Computed values

Within r2SCAN on r2SCAN+rVV10 geometries, a surface Al atom (bonded to F and 3 O, and to 2 F of the adsorbate; 3.4 Å below the adsorbate-free surface's top heavy atom) beside intact adsorbed SiF4 on a-Al2O3 with F coverage of 7.2 nm⁻² (adsorbate coverage of 0.90 per nm²) (remark: one small patch, and a learned potential made the glass; the surface is metastable, as it has a lower form; at best metastable, as a reacted form is lower; a bond of the surface opens) is found to have a ground-state Bader charge of Al of 2.53 e and a Bader charge of Al with the core hole (hole charge included) of 3.04 e. Within r2SCAN on r2SCAN+rVV10 geometries, an Al atom (in C3H9Al; bonded to 3 C, and to O of the surface) of the adsorbed product of the step O-SiMe3* + Al2Me6 → O-Al2Me5* + SiMe4 (earlier: SiMe3(NMe2) binds at O-H and loses NMe2 as HNMe2) on α-cristobalite SiO2(101) with 4.9 single silanols per nm² (coverage 0.61 per nm²) (remark: the product may have lower forms) is found to have a ground-state Bader charge of Al of 2.31 e, a Bader charge of Al with the core hole (hole charge included) of 2.40 e and a Bader electron gain ΔN of the adsorbate in response to core ionization (overestimates the transferred charge) of 0.13. Within r²SCAN, As on Al's site in wurtzite AlN (P63mc) (charge 0, atom: Al with 5 N at 1.93 to 2.06 Å, 4.7 Å from the defect) is found to have a ground-state Bader charge of Al of 2.42 e and a change in Al Bader charge relative to the perfect crystal of 0.02 e. A surface Al atom (bonded to 6 Ru and 3 Al, and to 2 C and Cr of the adsorbate; 0.1 Å below the adsorbate-free surface's top heavy atom; one of 2 alike) beside intact adsorbed Cr(CO)6 on pristine RuAl(110) (adsorbate coverage of 1.00 per nm²) was studied in r2SCAN on r2SCAN+rVV10 geometries (remark: at best metastable, as a reacted form is lower), where its ground-state Bader charge of Al equals 2.07 e and its Bader charge of Al with the core hole (hole charge included) equals 0.81 e. Within r²SCAN, Al migration by the vacancy mechanism in Ir (Fm-3m) (on Ir's site, paired with a vacancy of Ir) is found to have a net Bader charge of the Al atom in the transition state of 2.30 e, a m_Al at the TS of 0.0 Bohr magnetons, a relaxation volume at the saddle point of -3.1 Å³ and a closest Al-Ir contact in the saddle-point configuration of 2.42 Å.